Calculated properties

Zr2MnSi2 in P4/mbm, no. 127 by DFT-r2SCAN -> L* 74, redness (a*) 2, b* value 2, C* 3
Ba2Sn2Bi2As in C2/m, no. 12 by r2SCAN+rVV10 (remark: elastically unstable) -> crystal density 6.94 g cm⁻³
C12H26N8O10Pt in P-1, no. 2 by r2SCAN+rVV10 -> effective mass of electrons at an angle of 8° to the crystallographic b axis 2.0 m0, electron mass 9° off the a-axis 3.5 m0, electron mass 4° off the ab-plane normal 20 m0
LuCoC2 in Amm2 by DFT-r2SCAN -> elastic modulus c44 150 GPa, elastic modulus c55 90.1 GPa, elastic modulus c66 91.0 GPa
C13H16N2O4 in P-1, no. 2 by r2SCAN+rVV10 -> energy above the hull (EAH) 156 meV atom⁻¹, cohesive energy per atom 4.85 eV atom⁻¹, crystal density 1.44 g cm⁻³
Ca6Ge2ON in Fm-3m, no. 225 by DFT-r2SCAN -> average volume per atom 21 A^3/atom
Fr2UO2S2 in C2/m, no. 12 by r2SCAN+rVV10 -> ⟨q_Bader⟩(Fr) 0.85 e, ⟨q_Bader⟩(U) 2.66 e, ⟨q_Bader⟩(O) -1.04 e, ⟨q_Bader⟩(S) -1.15 e
CeRh3B2 in P6/mmm, no. 191 by DFT-r2SCAN -> elastic modulus c11 377 GPa, elastic modulus c12 103 GPa, elastic modulus c13 181 GPa, elastic modulus c33 297 GPa, elastic modulus c44 112 GPa
Mg4Ag5In in P4/mmm, no. 123 by DFT-r2SCAN -> electronic density of states at the Fermi level N(EF) 0.27 per eV per atom
Ti2NiZn3 in P6/mmm, no. 191 by DFT-r2SCAN -> spectral reflectance R(λ) at 450 nm 53 %, spectral reflectance R(λ) at 550 nm 57 %, spectral reflectance R(λ) at 633 nm 59 %, spectral reflectance R(λ) at 650 nm 60 %
YAu2Zn in Fm-3m by DFT-r2SCAN -> average volume per atom 19 A^3/atom
CrFeRh6 in P4/mmm, no. 123 by DFT-r2SCAN -> on-site magnetic moment m_Cr -2.64 μ_B, on-site magnetic moment m_Fe 3.34 μ_B
La5Ru2Bi in I4/mcm, no. 140 by DFT-r2SCAN -> PDOS(EF) of lanthanum 5d orbitals per eV per atom of La 0.82, PDOS(EF) of lanthanum 4f orbitals per eV per atom of La 0.080, PDOS(EF) of ruthenium 4d orbitals per eV per atom of Ru 0.31, PDOS(EF) of bismuth 6s orbitals per eV per atom of Bi 0.017, PDOS(EF) of bismuth 6p orbitals per eV per atom of Bi 0.16
Cs2SiOS2 in P-1 by r2SCAN+rVV10 -> calculated lowest direct bandgap 3.85 eV
K2AgAsCl6 in R-3, no. 148 by r2SCAN+rVV10 -> energy above the hull (EAH) 10 meV atom⁻¹, cohesive energy per atom 3.01 eV atom⁻¹, crystal density 3.04 g cm⁻³
MgRh4Zn2Ga in P4/mmm, no. 123 by DFT-r2SCAN (remark: metallic, and in good metals electrons carry most of the heat) -> Pugh's ratio B/G 2.05, longitudinal wave velocity 5.52 km/s, transverse elastic wave velocity vt 3.00 km/s, mean sound speed 3.35 km/s, T_Debye 417 K, lower limit of lattice thermal conductivity 1.1 W/(m·K)